| compound | symmetry | system | theory | result |
|---|---|---|---|---|
| Ca2Pb4TeSe3S2 | Pmm2 | - | HSE06 | mean distance from S to its 6 nearest neighbours 3.002 Å |
| Ta2AlC MAX phase | - | lead incorporated on the aluminum sublattice (Pb_Al), 1 in 8 | r²SCAN | substitution energy 1.9 eV |
| BaZrO3 | I4/mcm | bismuth incorporated on the zirconium sublattice (Bi_Zr), 1 in 8 | PBEsol | computed gap between filled and empty levels 0.000 eV |
| Sr2CuGe2O7(100) surface | P-421m | 8.3 Å film | r²SCAN | largest spin moment on one atom 0.576 μB |